Calculated properties

Within scalar-relativistic r2SCAN, the isolated neutral C–Te diatomic system (lowest state found, φ defined by V(r) = (Z_1Z_2e²/4πε_0r)φ(r)) (remark: not checked against measurements) is found to have a φ(r = 0.45 Å) of 0.0910, a φ(r = 0.5 Å) of 0.0756, a φ(r = 0.6 Å) of 0.0519, a φ(r = 0.7 Å) of 0.0361, a φ(r = 0.8 Å) of 0.0257 and a φ(r = 0.9 Å) of 0.0187. the isolated neutral Mg–Ag diatomic system (lowest state found, φ defined by V(r) = (Z_1Z_2e²/4πε_0r)φ(r)) was studied in scalar-relativistic r2SCAN (remark: not checked against measurements), where its φ(r = 0.5 Å) equals 0.0669, its φ(r = 0.6 Å) equals 0.0457, its φ(r = 0.7 Å) equals 0.0322, its φ(r = 0.8 Å) equals 0.0233, its φ(r = 0.9 Å) equals 0.0170 and its φ(r = 1 Å) equals 0.0121.